Calculated properties

| compound | functional | remark | thermochemical threshold at 0 K [eV] |
|---|---|---|---|
| reaction ZrOCl<sub>2</sub>(g) + e⁻ → ZrCl<sub>2</sub>⁺(g) + O⁻(g) + e⁻ | r2SCAN-D4//ωB97X-D3(BJ) | not checked against measurements | 13.27 |
| gas-phase dissociative electron attachment e⁻ + InMe2(iPr) → InMe2 + iPr⁻ | PBE0-D3(BJ)//ωB97X-D3(BJ) | not checked against measurements | 2.53 |